PBEsol gives a (0001)-oriented hcp cadmium metal surface (13.2 Å film) (remark: doubtful: the k-mesh, or the interpolation on it, may be too coarse) a work function of 4.00 eV. In the lab, Cd (P63/mmc) shows a work function of 4.22 eV (polycrystal or average over low-index faces).